Calculations on an isolated neutral Cr–Sr atom pair (lowest electronic state found, relative to the separate atoms) with scalar-relativistic LDA (remark: not checked against measurements) yield an interatomic potential at 0.6 Å of 863.6 eV, an interatomic potential at 0.7 Å of 513.1 eV, an interatomic potential at 0.8 Å of 305.3 eV, an interatomic potential at 0.9 Å of 183.8 eV, an interatomic potential at 1 Å of 115.7 eV and an interatomic potential at 1.1 Å of 72.98 eV.
With r2SCAN+rVV10, we obtain for isolated Au atom on free-standing monolayer 1H-MoS2 stretched biaxially by 2%, with two closest-spaced S vacancies on opposite faces (at the transition state for passing through) (remark: the top is a crossing of two electronic states) an out-of-plane distance from the center plane of the sheet of 1.11 Å, a QB(Au) of -0.45 e, a Hirshfeld-partitioned spin magnetization on Au of 0.09 μ_B, a total magnetic moment of 1 μ_B, a shortest Au–Mo distance d_min of 2.60 Å and an energy required to deform the sheet of 3.36 eV.